| crystal | space group | functional | average distance from the Na site to its first coordination shell [Å] |
|---|---|---|---|
| Na3Cu5O4 | Cm, no. 8 | GGA-PBEsol | 2.294 |